Relaxed structures from a DFT study of an In vacancy near the interface of pseudomorphic In0.5Ga0.5As on InP(001)

They can include metastable forms and reference structures, such as a clean host or a free molecule. Learned potentials proposed many of the starting structures, and made any amorphous part.

A periodic cell (As56Ga24In71P40, charge -2, net moment 1 μB), relaxed in HSE06:
191
Lattice="11.8138 0 0 0 11.8138 0 0 0 35.5036" pbc="T T T"
As 4.373 1.567 0.74
As 10.28 1.567 0.74
As 1.527 4.345 0.74
As 7.434 4.345 0.74
As 4.372 7.474 0.74
As 10.28 7.474 0.739
As 1.528 10.252 0.74
As 7.434 10.252 0.739
In 5.904 0.002 2.186
In 11.811 0.003 2.186
Ga 2.95 2.956 2.217
Ga 8.857 2.956 2.217
In 5.903 5.909 2.186
In 11.81 5.91 2.186
Ga 2.95 8.863 2.218
Ga 8.857 8.863 2.217
As 1.594 1.464 3.672
As 7.501 1.464 3.672
As 4.306 4.448 3.672
As 10.213 4.448 3.672
As 1.593 7.371 3.673
As 7.501 7.371 3.672
As 4.307 10.355 3.673
As 10.213 10.355 3.672
In 5.903 2.956 5.136
In 11.81 2.956 5.136
In 5.904 8.863 5.136
In 11.81 8.863 5.136
Ga 2.95 0.003 5.159
Ga 8.857 0.002 5.159
Ga 2.95 5.91 5.159
Ga 8.857 5.91 5.159
As 4.319 1.478 6.615
As 10.226 1.478 6.615
As 1.581 4.434 6.615
As 7.487 4.434 6.615
As 4.32 7.385 6.615
As 10.225 7.386 6.615
As 1.58 10.341 6.615
As 7.489 10.34 6.615
In 5.904 0.002 8.105
In 11.81 0.002 8.107
Ga 2.95 2.956 8.086
Ga 8.857 2.956 8.086
In 5.904 5.91 8.107
In 11.81 5.91 8.105
Ga 2.95 8.863 8.086
Ga 8.857 8.863 8.089
As 1.588 1.489 9.559
As 7.496 1.488 9.557
As 4.312 4.423 9.559
As 10.218 4.424 9.557
As 1.588 7.396 9.558
As 7.494 7.396 9.561
As 4.312 10.329 9.558
As 10.22 10.329 9.561
Ga 2.951 0.002 11.032
Ga 8.856 0.003 11.034
Ga 2.949 5.91 11.032
Ga 8.858 5.909 11.035
In 5.905 2.955 11.053
In 11.809 2.957 11.053
In 0 8.863 11.059
In 5.9 8.862 11.059
As 4.319 1.461 12.503
As 10.228 1.463 12.502
As 7.486 4.449 12.502
As 1.581 4.451 12.503
As 4.312 7.367 12.506
As 10.228 7.367 12.502
As 1.588 10.359 12.506
As 7.485 10.359 12.502
In 0 0.002 14.023
In 5.9 0.001 14.028
Ga 2.95 2.956 13.96
Ga 8.857 2.956 13.962
In 0.001 5.91 14.028
In 5.901 5.909 14.023
Ga 2.95 8.863 13.975
Ga 8.857 8.863 13.96
As 7.5 1.508 15.447
As 10.214 4.404 15.447
As 7.497 7.414 15.432
As 10.217 10.311 15.432
As 1.6 1.513 15.451
As 4.301 4.399 15.451
As 1.579 7.43 15.462
As 4.321 10.296 15.462
Ga 2.953 5.928 16.9
Ga 8.899 5.959 16.914
Ga 2.947 11.798 16.901
Ga 8.817 11.767 16.913
In 11.797 2.949 16.968
In 5.917 2.963 16.968
In 11.741 8.829 17.006
In 5.972 8.895 17.005
As 4.407 1.343 18.373
As 10.277 1.353 18.363
As 1.493 4.569 18.373
As 7.437 4.559 18.363
As 4.4 7.282 18.369
As 1.5 10.443 18.369
As 10.055 7.473 18.462
As 7.655 10.255 18.46
In 2.95 2.956 19.915
In 8.857 2.956 19.892
In 11.696 6.017 19.949
In 2.95 8.863 19.893
In 6.016 11.71 19.951
In 5.989 5.993 20.055
In 11.725 11.733 20.055
P 7.551 7.573 21.238
P 10.163 10.153 21.238
P 1.46 1.49 21.386
P 7.398 1.483 21.404
P 4.441 4.422 21.386
P 10.316 4.43 21.404
P 1.444 7.432 21.401
P 4.456 10.293 21.402
In 2.94 5.92 22.828
In 8.77 5.99 22.776
In 5.991 8.77 22.808
In 11.723 8.956 22.807
In 8.944 11.736 22.776
In 2.959 11.806 22.829
In 5.91 2.949 22.867
In 11.804 2.963 22.867
P 4.425 1.468 24.335
P 10.324 1.468 24.326
P 1.475 4.444 24.335
P 7.39 4.444 24.325
P 4.427 7.384 24.323
P 10.326 7.383 24.31
P 1.473 10.342 24.323
P 7.388 10.343 24.31
In 0.003 0.009 25.781
In 2.95 2.956 25.79
In 8.857 2.956 25.779
In 5.897 5.904 25.781
In 11.795 5.927 25.777
In 2.95 8.863 25.776
In 8.857 8.863 25.767
In 5.92 11.799 25.777
P 1.474 1.481 27.283
P 7.38 1.477 27.276
P 4.427 4.431 27.283
P 10.334 4.435 27.276
P 1.472 7.387 27.276
P 7.378 7.386 27.271
P 4.429 10.339 27.276
P 10.336 10.341 27.271
In 2.954 0.001 28.739
In 8.86 0.001 28.735
In 5.906 2.952 28.738
In 11.808 2.96 28.738
In 2.947 5.911 28.739
In 8.854 5.911 28.735
In 5.905 8.86 28.734
In 11.809 8.866 28.734
P 4.423 1.485 30.231
P 10.329 1.487 30.229
P 1.477 4.427 30.231
P 7.385 4.426 30.229
P 4.422 7.393 30.229
P 10.328 7.394 30.226
P 1.478 10.333 30.229
P 7.386 10.332 30.226
In 5.906 0.001 31.676
In 11.811 0.003 31.676
In 2.95 2.956 31.713
In 8.857 2.956 31.712
In 5.903 5.909 31.676
In 11.808 5.912 31.676
In 2.95 8.863 31.712
In 8.857 8.863 31.711
P 1.467 1.458 33.183
P 7.375 1.458 33.182
P 4.433 4.454 33.183
P 10.339 4.454 33.182
P 1.467 7.366 33.182
P 7.374 7.365 33.182
P 4.433 10.36 33.182
P 10.34 10.361 33.182
In 5.904 2.956 34.632
In 11.81 2.956 34.632
In 5.904 8.862 34.632
In 11.81 8.864 34.632
In 2.95 0.003 34.678
In 8.857 0.003 34.679
In 2.95 5.91 34.678
In 8.857 5.91 34.679

A periodic cell (As56Ga24In71P40, charge -3), relaxed in HSE06:
191
Lattice="11.8138 0 0 0 11.8138 0 0 0 35.5036" pbc="T T T"
As 4.375 1.565 0.74
As 10.282 1.565 0.74
As 1.53 4.344 0.74
As 7.437 4.343 0.74
As 4.375 7.472 0.74
As 10.282 7.472 0.74
As 1.53 10.25 0.74
As 7.437 10.25 0.74
In -0.001 0.001 2.19
In 5.906 0.001 2.189
Ga 2.953 2.954 2.22
Ga 8.86 2.954 2.22
In -0.001 5.908 2.189
In 5.906 5.908 2.19
Ga 2.953 8.861 2.22
Ga 8.86 8.861 2.22
As 1.596 1.463 3.674
As 7.503 1.463 3.674
As 4.309 4.446 3.674
As 10.216 4.446 3.675
As 1.596 7.37 3.675
As 7.503 7.37 3.674
As 4.309 10.353 3.675
As 10.215 10.353 3.675
In -0.001 2.954 5.144
In 5.906 2.954 5.144
In 5.907 8.861 5.144
In 11.812 8.861 5.144
Ga 2.952 0.001 5.165
Ga 8.859 0.001 5.165
Ga 2.953 5.908 5.165
Ga 8.86 5.908 5.165
As 4.321 1.475 6.619
As 10.228 1.475 6.619
As 1.583 4.434 6.619
As 7.49 4.433 6.619
As 4.322 7.382 6.619
As 10.228 7.382 6.62
As 1.582 10.34 6.619
As 7.49 10.341 6.62
In 5.905 0.001 8.12
In 11.811 0 8.118
Ga 2.952 2.954 8.097
Ga 8.859 2.954 8.096
In 0 5.908 8.12
In 5.908 5.909 8.119
Ga 2.952 8.861 8.096
Ga 8.859 8.861 8.098
As 1.589 1.489 9.564
As 7.498 1.488 9.565
As 4.316 4.42 9.564
As 10.221 4.42 9.565
As 1.592 7.396 9.566
As 7.496 7.398 9.567
As 4.312 10.326 9.566
As 10.223 10.324 9.567
Ga 2.947 -0.001 11.047
Ga 2.957 5.909 11.047
Ga 8.863 5.912 11.048
Ga 8.856 11.81 11.048
In 5.909 2.956 11.073
In 11.81 2.952 11.073
In 0.002 8.859 11.078
In 5.903 8.863 11.078
As 4.32 1.457 12.507
As 10.229 1.45 12.509
As 1.585 4.451 12.507
As 7.49 4.458 12.509
As 4.319 7.364 12.52
As 10.23 7.365 12.515
As 1.586 10.358 12.52
As 7.489 10.357 12.515
In 5.897 0 14.048
Ga 2.952 2.954 13.971
Ga 8.859 2.954 13.967
In 0.008 5.908 14.048
Ga 2.952 8.861 13.997
Ga 8.859 8.861 13.993
In 5.924 5.927 14.056
In 11.795 11.794 14.057
As 1.596 1.505 15.447
As 7.5 1.518 15.444
As 4.309 4.403 15.447
As 10.22 4.39 15.444
As 1.575 7.437 15.478
As 7.519 7.418 15.476
As 4.329 10.285 15.478
As 10.2 10.303 15.476
Ga 2.965 5.929 16.902
Ga 2.94 11.792 16.902
In 11.809 2.947 16.977
In 5.91 2.961 16.977
Ga 8.97 5.961 16.953
Ga 8.749 11.761 16.953
In 11.697 8.768 17.059
In 6.021 8.953 17.059
As 4.376 1.357 18.37
As 10.27 1.355 18.358
As 1.529 4.551 18.37
As 7.449 4.553 18.358
As 4.414 7.298 18.359
As 1.491 10.423 18.359
As 10.013 7.47 18.553
As 7.705 10.251 18.553
In 2.953 2.954 19.907
In 8.86 2.954 19.901
In 11.708 6.001 19.867
In 2.953 8.861 19.896
In 6.012 11.721 19.867
In 5.997 5.993 20.036
In 11.724 11.729 20.037
P 7.55 7.573 21.24
P 10.171 10.149 21.241
P 1.458 1.486 21.383
P 7.382 1.477 21.392
P 4.449 4.422 21.383
P 10.338 4.431 21.392
P 1.443 7.41 21.383
P 4.463 10.312 21.383
In 2.943 5.92 22.81
In 8.787 5.985 22.75
In 5.981 8.779 22.786
In 11.74 8.943 22.787
In 8.933 11.738 22.751
In 2.964 11.802 22.81
In 5.919 2.95 22.854
In 11.801 2.958 22.854
P 4.427 1.468 24.33
P 10.322 1.462 24.32
P 1.48 4.44 24.33
P 7.399 4.447 24.32
P 4.429 7.384 24.318
P 10.334 7.381 24.305
P 1.479 10.338 24.318
P 7.387 10.341 24.305
In 8.86 8.861 25.75
In 0.004 0.003 25.765
In 2.954 2.954 25.777
In 8.86 2.954 25.767
In 5.903 5.905 25.765
In 11.8 5.923 25.764
In 2.954 8.861 25.766
In 5.921 11.799 25.764
P 1.475 1.477 27.278
P 7.382 1.476 27.273
P 4.432 4.431 27.278
P 10.338 4.432 27.274
P 1.475 7.384 27.274
P 7.382 7.385 27.268
P 4.433 10.337 27.274
P 10.338 10.337 27.268
In 2.956 -0.001 28.73
In 5.908 2.951 28.729
In 11.812 2.957 28.73
In 2.951 5.909 28.73
In 8.858 5.909 28.725
In 5.909 8.859 28.726
In 11.812 8.863 28.725
In 8.863 11.813 28.725
P 4.426 1.484 30.229
P 10.332 1.484 30.227
P 1.481 4.424 30.229
P 7.389 4.424 30.227
P 4.426 7.391 30.227
P 10.331 7.392 30.226
P 1.481 10.33 30.227
P 7.39 10.33 30.226
In 0 0.001 31.672
In 5.908 -0.001 31.671
In 2.953 2.954 31.708
In 8.86 2.954 31.707
In 5.907 5.907 31.672
In 11.812 5.909 31.671
In 2.953 8.861 31.707
In 8.86 8.861 31.707
P 1.47 1.456 33.182
P 7.378 1.456 33.181
P 4.436 4.452 33.182
P 10.343 4.452 33.182
P 1.47 7.363 33.181
P 7.377 7.363 33.182
P 4.436 10.358 33.182
P 10.343 10.359 33.182
In 0 2.954 34.631
In 5.907 2.954 34.631
In 0 8.861 34.631
In 5.907 8.86 34.631
In 2.953 0 34.677
In 8.86 0.001 34.678
In 2.953 5.908 34.677
In 8.86 5.907 34.678

A periodic cell (As56Ga24In71P40, charge +2, net moment 1 μB), relaxed in HSE06:
191
Lattice="11.8138 0 0 0 11.8138 0 0 0 35.5036" pbc="T T T"
As 4.365 1.573 0.746
As 10.272 1.571 0.744
As 1.52 4.349 0.745
As 7.427 4.35 0.744
As 4.366 7.479 0.745
As 10.272 7.479 0.746
As 1.519 10.256 0.744
As 7.427 10.255 0.746
In 5.893 0.002 2.186
In 11.799 0 2.188
Ga 2.941 2.954 2.22
Ga 8.847 2.953 2.218
In 5.893 5.908 2.187
In 11.8 5.908 2.186
Ga 2.941 8.861 2.219
Ga 8.848 8.86 2.22
As 1.59 1.453 3.675
As 7.497 1.452 3.675
As 4.302 4.44 3.676
As 10.209 4.44 3.673
As 1.589 7.36 3.675
As 7.497 7.359 3.675
As 4.302 10.347 3.674
As 10.209 10.345 3.678
In 5.896 2.94 5.124
In 11.804 2.942 5.121
Ga 8.851 5.892 5.15
In 5.898 8.849 5.122
In 11.804 8.845 5.127
Ga 2.945 11.801 5.15
Ga 2.943 5.894 5.15
Ga 8.85 11.799 5.151
As 4.318 1.458 6.617
As 10.226 1.459 6.612
As 1.579 4.407 6.615
As 7.488 4.406 6.615
As 4.319 7.368 6.612
As 10.226 7.359 6.618
As 1.582 10.315 6.615
As 7.488 10.312 6.619
Ga 2.944 2.926 8.069
Ga 8.854 2.924 8.066
In 5.899 5.882 8.076
In 11.806 5.874 8.088
Ga 2.952 8.837 8.067
Ga 8.857 8.829 8.069
In 5.899 11.786 8.084
In 11.808 11.79 8.077
As 1.59 1.445 9.559
As 7.5 1.446 9.556
As 4.314 4.395 9.551
As 10.224 4.376 9.564
As 7.495 7.35 9.559
As 1.593 7.358 9.551
As 4.314 10.299 9.564
As 10.226 10.296 9.55
In 5.898 2.913 11.01
In 11.805 2.892 11.035
Ga 2.949 5.871 10.997
Ga 8.856 5.856 10.999
In 0.014 8.834 11.017
In 5.909 8.824 11.024
Ga 2.949 11.778 11.013
Ga 8.857 11.763 10.996
As 4.324 1.423 12.496
As 10.244 1.359 12.514
As 1.586 4.398 12.483
As 7.496 4.379 12.498
As 4.308 7.342 12.498
As 10.228 7.337 12.472
As 1.594 10.308 12.52
As 7.496 10.312 12.504
Ga 8.841 2.831 13.899
Ga 2.95 2.91 13.915
In 0.016 5.894 13.937
In 5.886 5.852 13.944
Ga 8.899 8.834 13.908
Ga 2.966 8.838 13.962
In 5.903 11.773 13.984
In 11.81 11.708 14.051
As 10.252 4.309 15.347
As 1.597 1.466 15.43
As 4.323 4.348 15.42
As 1.589 7.361 15.441
As 7.483 7.42 15.406
As 7.517 1.406 15.478
As 10.24 10.151 15.545
As 4.344 10.277 15.481
Ga 8.576 5.587 16.514
Ga 2.974 5.87 16.818
In 5.9 2.892 16.915
In 11.803 2.888 16.926
Ga 8.893 11.711 16.916
Ga 2.949 11.79 16.867
In 5.923 8.819 17.006
In 0.003 8.657 17.102
As 1.509 4.535 18.292
As 4.362 1.363 18.373
As 10.248 1.367 18.364
As 7.425 4.531 18.355
As 4.311 7.292 18.36
As 1.502 10.419 18.362
As 7.51 10.332 18.54
In 2.942 2.984 19.916
In 8.882 2.983 19.901
In 0.094 6.023 19.892
In 5.928 6.014 19.933
As 8.97 8.816 19.922
In 2.961 8.927 19.922
In 5.907 0.034 20.028
In 11.768 11.79 19.954
P 10.335 4.563 21.291
P 7.444 7.623 21.331
P 1.41 1.531 21.381
P 7.355 1.593 21.404
P 4.44 4.494 21.372
P 1.454 7.501 21.404
P 10.152 10.295 21.363
P 4.398 10.386 21.432
In 11.784 3.055 22.849
In 8.865 6.01 22.828
In 2.901 0.074 22.882
In 8.773 0.079 22.889
In 5.869 3.033 22.91
In 2.94 5.957 22.863
In 11.734 8.898 22.896
In 5.888 8.975 22.922
P 4.396 1.533 24.34
P 10.31 1.548 24.293
P 1.457 4.494 24.325
P 7.375 4.536 24.297
P 4.419 7.439 24.317
P 1.413 10.4 24.314
P 10.3 7.427 24.366
P 7.362 10.412 24.386
In 11.775 0.073 25.816
In 2.923 3.009 25.83
In 8.833 3.025 25.798
In 5.888 5.968 25.825
In 11.797 5.95 25.838
In 2.914 8.916 25.801
In 5.863 0.07 25.854
In 8.835 8.915 25.859
P 1.448 1.526 27.282
P 7.365 1.546 27.275
P 4.412 4.484 27.277
P 10.313 4.473 27.282
P 1.46 7.434 27.279
P 7.355 7.431 27.298
P 4.389 10.382 27.279
P 10.32 10.401 27.288
In 2.92 0.043 28.775
In 8.831 0.056 28.773
In 5.883 3.005 28.772
In 11.785 2.995 28.775
In 8.837 5.946 28.778
In 2.933 5.953 28.773
In 5.87 8.907 28.774
In 11.794 8.909 28.77
P 4.405 1.522 30.229
P 10.311 1.522 30.239
P 1.463 4.461 30.23
P 7.369 4.46 30.239
P 4.404 7.428 30.239
P 10.316 7.429 30.229
P 1.461 10.367 30.24
P 7.365 10.372 30.228
In 5.882 0.034 31.699
In 11.789 0.031 31.704
In 2.931 2.985 31.734
In 8.837 2.985 31.742
In 5.885 5.939 31.703
In 11.793 5.939 31.698
In 2.931 8.892 31.742
In 8.837 8.894 31.73
P 1.456 1.48 33.187
P 7.36 1.478 33.189
P 4.419 4.474 33.187
P 10.328 4.476 33.188
P 1.454 7.385 33.189
P 7.364 7.389 33.186
P 4.42 10.383 33.189
P 10.324 10.38 33.187
In 5.887 2.971 34.645
In 11.796 2.971 34.645
In 5.889 8.879 34.645
In 11.793 8.878 34.644
In 2.934 0.018 34.693
In 8.84 0.016 34.693
In 2.934 5.923 34.693
In 8.842 5.926 34.692

A periodic cell (As56Ga24In71P40, charge +1), relaxed in HSE06:
191
Lattice="11.8138 0 0 0 11.8138 0 0 0 35.5036" pbc="T T T"
As 4.374 1.568 0.747
As 10.28 1.567 0.745
As 1.529 4.345 0.747
As 7.435 4.346 0.746
As 4.375 7.475 0.746
As 10.281 7.475 0.748
As 1.528 10.253 0.746
As 7.435 10.252 0.747
In 0.001 0.011 2.193
In 5.908 0.01 2.193
Ga 2.953 2.965 2.225
Ga 8.861 2.966 2.223
In 0.001 5.917 2.193
In 5.909 5.919 2.194
Ga 2.954 8.872 2.224
Ga 8.86 8.873 2.226
As 1.589 1.483 3.683
As 7.497 1.482 3.68
As 4.302 4.468 3.682
As 10.209 4.468 3.683
As 1.59 7.389 3.682
As 7.496 7.392 3.686
As 4.303 10.375 3.683
As 10.208 10.376 3.683
In 5.902 2.981 5.136
In 11.809 2.983 5.14
In 5.902 8.893 5.144
In 11.808 8.888 5.136
Ga 2.948 0.03 5.164
Ga 8.854 0.032 5.164
Ga 2.947 5.936 5.164
Ga 8.856 5.938 5.165
As 4.31 1.519 6.629
As 10.215 1.519 6.63
As 1.571 4.47 6.631
As 7.478 4.468 6.625
As 4.307 7.425 6.63
As 10.216 7.427 6.632
As 1.571 10.373 6.625
As 7.477 10.384 6.634
In 11.803 0.044 8.098
In 5.897 0.058 8.114
Ga 2.946 3.003 8.091
Ga 8.848 3.003 8.089
In 5.896 5.951 8.1
In 11.805 5.956 8.108
Ga 2.937 8.906 8.089
Ga 8.847 8.913 8.091
As 1.574 1.535 9.567
As 7.474 1.561 9.589
As 4.299 4.485 9.579
As 10.2 4.484 9.576
As 1.572 7.449 9.585
As 7.476 7.448 9.569
As 4.296 10.385 9.57
As 10.205 10.393 9.579
Ga 2.939 0.062 11.024
Ga 8.839 0.072 11.029
In 11.803 3.017 11.036
Ga 2.943 5.974 11.041
Ga 8.842 5.981 11.029
In 5.878 8.912 11.048
In 5.898 3.05 11.076
In 11.788 8.922 11.059
As 4.305 1.532 12.506
As 10.197 1.556 12.517
As 1.562 4.513 12.51
As 4.296 7.442 12.547
As 10.196 7.435 12.534
As 1.58 10.405 12.519
As 7.473 10.408 12.502
As 7.445 4.598 12.556
Ga 2.941 3.03 13.935
Ga 8.85 3.106 13.927
In 5.854 0.019 13.979
In 11.812 0.083 13.966
In 11.798 5.975 14.011
Ga 2.935 8.925 14
Ga 8.786 8.899 13.963
In 5.902 6.089 14.126
As 1.559 1.594 15.424
As 7.444 1.619 15.365
As 4.299 4.471 15.444
As 10.225 10.319 15.426
As 10.171 4.539 15.496
As 1.551 7.468 15.494
As 4.315 10.354 15.491
As 7.421 7.675 15.648
Ga 9.129 0.343 16.528
Ga 2.939 0.089 16.817
In 11.806 3.054 16.926
Ga 2.967 5.973 16.893
Ga 8.785 6.053 16.938
In 5.868 3.017 16.957
In 11.795 8.925 17.031
In 5.975 9.321 17.331
As 4.391 1.364 18.337
As 4.437 7.359 18.33
As 10.3 1.392 18.357
As 7.462 4.535 18.369
As 1.551 4.562 18.376
As 1.614 10.44 18.363
As 10.216 7.39 18.553
In 5.952 11.395 19.539
In 2.964 2.92 19.902
In 8.802 2.89 19.915
In 5.933 5.947 19.93
In 2.962 8.784 19.938
In 11.801 11.706 19.925
In 11.807 5.862 20.027
As 8.785 8.904 19.951
P 7.316 1.23 21.168
P 4.487 10.261 21.342
P 1.461 1.419 21.37
P 10.346 4.301 21.395
P 4.497 4.375 21.368
P 1.505 7.323 21.432
P 7.565 7.42 21.364
P 10.306 10.097 21.352
In 5.944 2.781 22.757
In 2.994 11.75 22.809
In 8.823 11.721 22.771
In 0.023 2.868 22.897
In 3.007 5.822 22.869
In 8.931 5.816 22.878
In 0.033 8.742 22.926
In 5.96 8.84 22.853
P 4.45 1.406 24.301
P 10.324 1.359 24.276
P 7.39 4.316 24.251
P 1.503 4.368 24.332
P 4.494 7.322 24.299
P 1.507 10.288 24.304
P 7.415 10.291 24.341
P 10.351 7.3 24.376
In 2.984 2.888 25.802
In 8.876 2.875 25.771
In 0.036 5.833 25.838
In 5.943 5.813 25.774
In 2.994 8.802 25.783
In 8.875 8.804 25.831
In 0.013 11.746 25.793
In 5.922 11.765 25.809
P 1.487 1.419 27.259
P 7.399 1.43 27.27
P 4.453 4.377 27.266
P 10.344 4.354 27.262
P 1.512 7.339 27.269
P 7.392 7.308 27.264
P 4.446 10.286 27.269
P 10.358 10.287 27.28
In 5.923 8.804 28.747
In 0.018 2.899 28.752
In 5.928 2.91 28.757
In 8.881 5.85 28.753
In 2.982 5.861 28.756
In 0.028 8.813 28.756
In 2.966 11.766 28.753
In 8.878 11.772 28.758
P 4.434 1.447 30.221
P 10.343 1.447 30.23
P 1.493 4.386 30.217
P 7.4 4.387 30.23
P 10.346 7.349 30.217
P 4.438 7.354 30.23
P 1.494 10.295 30.23
P 7.397 10.289 30.218
In 2.966 2.925 31.723
In 8.875 2.924 31.73
In 0.016 5.876 31.687
In 5.923 5.878 31.694
In 2.968 8.832 31.73
In 8.876 8.829 31.719
In 0.013 11.784 31.694
In 5.919 11.782 31.685
P 1.477 1.439 33.183
P 7.381 1.435 33.182
P 4.44 4.432 33.183
P 10.35 4.434 33.184
P 1.476 7.343 33.183
P 7.386 7.346 33.183
P 4.442 10.341 33.184
P 10.346 10.336 33.182
In 0.009 2.942 34.643
In 5.915 2.942 34.642
In 0.008 8.848 34.643
In 5.917 8.85 34.642
In 2.962 5.896 34.69
In 8.871 5.898 34.69
In 2.963 11.805 34.69
In 8.868 11.802 34.688

A periodic cell (As56Ga24In71P40, charge -1), relaxed in HSE06:
191
Lattice="11.8138 0 0 0 11.8138 0 0 0 35.5036" pbc="T T T"
As 4.371 1.569 0.747
As 10.278 1.568 0.745
As 1.526 4.348 0.747
As 7.432 4.349 0.745
As 4.372 7.476 0.745
As 10.278 7.476 0.749
As 1.525 10.255 0.745
As 7.433 10.255 0.747
In 5.9 0.008 2.202
In 11.806 0.008 2.202
Ga 2.946 2.964 2.232
Ga 8.853 2.965 2.229
In 5.9 5.916 2.202
In 11.807 5.915 2.202
Ga 2.946 8.871 2.23
Ga 8.852 8.872 2.233
As 1.579 1.483 3.688
As 7.486 1.485 3.686
As 4.292 4.466 3.689
As 10.199 4.466 3.688
As 1.579 7.39 3.687
As 7.485 7.392 3.691
As 4.291 10.373 3.687
As 10.197 10.374 3.691
Ga 2.933 0.026 5.179
Ga 8.836 0.03 5.18
In 5.888 2.978 5.157
In 11.794 2.978 5.159
Ga 2.932 5.933 5.179
Ga 8.841 5.934 5.18
In 5.886 8.889 5.16
In 11.793 8.883 5.157
As 4.292 1.512 6.64
As 10.197 1.515 6.641
As 1.552 4.469 6.641
As 7.46 4.468 6.638
As 4.29 7.42 6.639
As 10.197 7.422 6.643
As 1.553 10.373 6.637
As 7.454 10.386 6.643
In 5.868 0.048 8.147
In 11.778 0.037 8.129
Ga 2.921 2.994 8.113
Ga 8.826 2.998 8.117
In 11.78 5.947 8.137
In 5.876 5.95 8.129
Ga 2.918 8.901 8.115
Ga 8.824 8.912 8.111
As 1.546 1.533 9.585
As 7.455 1.547 9.602
As 4.276 4.474 9.588
As 10.172 4.479 9.599
As 1.543 7.449 9.597
As 7.449 7.458 9.585
As 4.263 10.377 9.598
As 10.177 10.384 9.594
Ga 2.885 0.046 11.073
Ga 8.81 0.057 11.075
In 5.873 3.033 11.101
In 11.763 2.996 11.076
Ga 2.915 5.965 11.058
Ga 8.809 5.987 11.064
In 5.862 8.924 11.095
In 11.761 8.919 11.097
As 4.284 1.506 12.515
As 1.529 4.508 12.517
As 4.261 7.438 12.547
As 10.168 1.535 12.55
As 7.429 4.572 12.558
As 10.162 7.446 12.564
As 1.494 10.425 12.574
As 7.453 10.405 12.553
Ga 2.904 3 13.937
Ga 8.794 3.058 13.982
In 11.762 5.97 14.034
Ga 2.889 8.932 14.002
In 11.67 0.035 14.112
In 5.862 0.062 14.055
In 5.871 6.058 14.11
Ga 8.807 8.934 14.063
As 1.542 1.562 15.426
As 7.476 1.592 15.444
As 4.239 4.476 15.421
As 10.165 4.505 15.506
As 1.505 7.479 15.503
As 4.301 10.319 15.478
As 7.4 7.601 15.626
As 10.018 10.432 15.624
Ga 2.945 0.063 16.825
In 5.834 3.012 16.89
In 11.795 3.01 16.95
Ga 2.891 5.934 16.891
Ga 8.766 6.006 16.948
In 11.715 8.973 16.993
Ga 8.533 0.101 17.213
In 5.889 9.131 17.314
As 4.456 1.309 18.313
As 4.345 7.258 18.346
As 10.317 1.411 18.353
As 1.551 4.51 18.385
As 7.458 4.481 18.37
As 1.594 10.426 18.354
As 10.209 7.382 18.546
In 6.403 11.399 19.077
In 3.023 2.868 19.88
In 8.887 2.891 19.939
In 5.944 5.916 19.905
In 3.036 8.86 19.936
As 8.779 8.899 19.944
In 11.806 11.758 19.902
In 0.035 5.886 20.012
P 7.35 1.247 21.147
P 4.666 10.381 21.172
P 10.32 10.104 21.335
P 1.513 1.402 21.382
P 10.394 4.347 21.417
P 4.517 4.356 21.373
P 1.552 7.363 21.413
P 7.564 7.411 21.357
In 5.991 2.768 22.732
In 3.105 11.707 22.724
In 8.839 11.741 22.735
In 3.03 5.836 22.836
In 5.946 8.894 22.768
In 0.067 2.872 22.872
In 8.95 5.84 22.868
In 0.056 8.758 22.895
P 7.414 4.328 24.249
P 4.479 1.404 24.288
P 10.357 1.366 24.265
P 1.533 4.381 24.326
P 4.523 7.345 24.267
P 1.557 10.303 24.266
P 7.432 10.293 24.316
P 10.378 7.321 24.374
In 8.903 2.88 25.744
In 5.963 5.833 25.742
In 3.015 8.807 25.745
In 3.015 2.889 25.769
In 0.058 5.842 25.815
In 8.889 8.824 25.803
In 0.056 11.752 25.752
In 5.95 11.766 25.779
P 1.512 1.428 27.248
P 7.422 1.435 27.26
P 4.475 4.388 27.251
P 10.364 4.363 27.254
P 1.534 7.349 27.258
P 7.411 7.322 27.255
P 4.465 10.29 27.256
P 10.386 10.301 27.262
In 0.036 2.903 28.732
In 5.946 2.916 28.732
In 2.999 5.866 28.734
In 8.895 5.857 28.732
In 0.043 8.821 28.733
In 5.937 8.811 28.729
In 2.986 11.77 28.731
In 8.9 11.778 28.736
P 4.449 1.454 30.211
P 10.358 1.454 30.224
P 1.507 4.393 30.21
P 7.413 4.394 30.223
P 4.451 7.36 30.224
P 10.36 7.357 30.209
P 1.507 10.302 30.222
P 7.412 10.297 30.209
In 2.977 2.927 31.71
In 8.884 2.928 31.718
In 0.025 5.879 31.675
In 5.932 5.881 31.683
In 2.976 8.835 31.718
In 8.884 8.833 31.707
In 0.023 11.786 31.683
In 5.93 11.786 31.672
P 1.484 1.443 33.18
P 7.388 1.44 33.178
P 4.446 4.436 33.179
P 10.356 4.439 33.18
P 1.481 7.348 33.179
P 7.392 7.351 33.179
P 4.449 10.345 33.179
P 10.352 10.341 33.178
In 0.01 2.943 34.641
In 5.916 2.942 34.64
In 0.008 8.848 34.641
In 5.918 8.85 34.64
In 2.963 5.896 34.687
In 8.872 5.899 34.687
In 2.964 11.805 34.687
In 8.87 11.803 34.686
